B3LYP-D4/C-PCM with no outer waters predicts that aqueous-phase [Cu(C5H10NO2S)(H2O)2] (distorted tetrahedral, singlet, ligand bound by 1 amine N and 1 thioether S; ligand, in any protonation state: L-methioninate) has a Cu–N_amine bond distance of 2.086 angstrom, a bond length from Cu to the ligand's thioether S of 2.266 Å, a length of the shortest Cu–OH₂ bond of 2.143 angstrom and a Cu–H2O bond length (max) of 2.266 angstrom.